DFT results

Task: estimate the r²SCAN+rVV10 result for one Se atom on free-standing monolayer h-BN with a divacancy (remark: bonds of the sheet break open; only between two bound sites, not for getting free; leaving the opening costs more).
Answer: zero-point correction to the barrier to pass through the sheet from where it lands 0.00 eV

Q: What does r²SCAN+rVV10 give for one F atom on free-standing graphene with a single C vacancy (remark: only between two bound sites, not for getting free)?
A: The zero-point correction to the barrier to pass through the sheet from where it lands is -0.02 eV.

Q: What does r²SCAN+rVV10 give for one C atom on free-standing monolayer 1H-WS2 with one S vacancy in the upper face (remark: bonds of the sheet break open; only between two bound sites, not for getting free)?
A: The zero-point correction to the barrier to pass through the sheet from where it lands (from above) is -0.02 eV.

Q: What does r²SCAN+rVV10 give for one Cl atom on free-standing monolayer h-BN with a divacancy (remark: bonds of the sheet break open; only between two bound sites, not for getting free; leaving the opening costs more)?
A: The zero-point correction to the barrier to pass through the sheet from where it lands is 0.00 eV.

Task: estimate the r²SCAN+rVV10 result for one O atom on free-standing monolayer h-BN with a single B vacancy (remark: a lower path may be missing; only between two bound sites, not for getting free; leaving the opening costs more).
Answer: zero-point correction to the barrier to pass through the sheet from where it lands -0.01 eV

Q: What does r²SCAN+rVV10 give for one phosphorus atom on defect-free free-standing single-layer hexagonal BN (remark: bonds of the sheet break open; the guest pulls one of the sheet's atoms from its place; the atom probably desorbs more easily than it passes; assumes that the spin changes freely)?
A: The zero-point correction to the barrier to pass through the sheet from where it lands is 0.07 eV.